DFT results

tetragonal NaPt$_{6}$Zn$_{5}$ (space group I4/mmm, No. 139)
functional: DFT (r2SCAN)
shear modulus: 59 GPa
Young's modulus: 158 GPa

triclinic KHgInO$_{3}$ (space group P$\bar{1}$, No. 2)
functional: DFT (r2SCAN)
shear modulus: 22 GPa
Young's modulus: 59 GPa

ZrAg2Zn (space group Fm-3m)
functional: DFT-PBE
shear modulus: 24 GPa
Young's modulus: 68 GPa

Be5Al3B4 (space group I-42m)
functional: DFT-PBE
shear modulus: 130 GPa
Young's modulus: 299 GPa

NbFe2P2 (space group I4/mmm)
functional: DFT (r2SCAN)
shear modulus: 110 GPa
Young's modulus: 287 GPa

orthorhombic CoB (cobalt monoboride) (space group Pnma, No. 62)
functional: DFT-PBE
shear modulus: 150 GPa
Young's modulus: 387 GPa

cubic LuIr$_{7}$ (space group Fm$\bar{3}$m, No. 225)
functional: DFT-PBE
shear modulus: 174.8 GPa
Young's modulus: 435 GPa

cubic NiPd$_{3}$Al$_{4}$ (space group Im$\bar{3}$m, No. 229)
functional: DFT-PBE
shear modulus: 49.7 GPa
Young's modulus: 135 GPa

orthorhombic VW$_{2}$ReB$_{4}$ (space group Pmm2, No. 25)
functional: DFT (r2SCAN)
shear modulus: 200 GPa
Young's modulus: 504 GPa

tetragonal SrCu$_{2}$O$_{2}$ (space group I4$_{1}$/amd, No. 141)
functional: r2SCAN+rVV10
shear modulus: 30 GPa
Young's modulus: 82 GPa

monoclinic CoFeSe$_{4}$ (space group P2/m, No. 10)
functional: DFT (r2SCAN)
shear modulus: 74 GPa
Young's modulus: 181 GPa

cubic La$_{2}$CdTe$_{4}$ (space group Fd$\bar{3}$m, No. 227)
functional: r2SCAN+rVV10
shear modulus: 11 GPa
Young's modulus: 31 GPa

monoclinic RbP$_{2}$N$_{3}$S (space group P2$_{1}$, No. 4)
functional: r2SCAN+rVV10
shear modulus: 21 GPa
Young's modulus: 54 GPa

WN2 (space group P63/mmc)
functional: DFT (r2SCAN)
shear modulus: 240.6 GPa
Young's modulus: 595 GPa

RbCoO2 (space group I-42d)
functional: r2SCAN+rVV10
shear modulus: 31 GPa
Young's modulus: 79 GPa

zinc blende cadmium sulphide, non-spin-polarized
functional: r2SCAN+rVV10
shear modulus: 16 GPa
Young's modulus: 44 GPa
experiment: CdS (P63mc): shear modulus = 15 GPa; CdS (hexagonal, P63mc): Young's modulus = 42 GPa (293 K, polycrystal average from single-crystal data)